HfSiC2 in P3m1; DFT (PBEsol) (remark: doubtful: it includes the strain energy of another functional's geometry); energy of formation 0.0 eV per atom
ordered W0.75Mo0.25Te0.75Se1.25 in Pm; r2SCAN meta-GGA (remark: doubtful: it includes the strain energy of another functional's geometry); energy of formation -0.4 eV per atom
ordered Sn0.25Ge0.25Si0.5O2 in Immm; AM05 (remark: doubtful: it includes the strain energy of another functional's geometry); energy of formation -2.1 eV per atom
HfTiSi2Te8, sheet; r2SCAN meta-GGA; energy of formation -0.4 eV per atom
SnPb2Ge3 in I-4m2; DFT (PBE); energy of formation 0.2 eV per atom
ZnGeTe3 in Pm; DFT (PBE) (remark: doubtful: it includes the strain energy of another functional's geometry); energy of formation -0.1 eV per atom
ordered Zr0.5Hf0.5O2 in Pmmn; r2SCAN meta-GGA; energy of formation -3.8 eV per atom
PbSO3 in Pnma; optB88-vdW (remark: doubtful: it includes the strain energy of another functional's geometry); energy of formation -1.5 eV per atom [observed: formation enthalpy = -657 kJ/mol (298.15 K)]